Q: What does SevenNet-0 (machine-learned potential) give for Sr2ZrTiO6 (No. 225) (remark: doubtful: the cell and its end members may not have kept one structure)?
A: The SrTiO3–SrZrO3 mixing energy (Pm-3m endmembers as reference) is 1.030 meV per atom.